Calculated properties

r2SCAN gives PtCo2Sc4 in #166 a ρλ along the worst axis of 18.5 ×10⁻¹⁶ Ω m².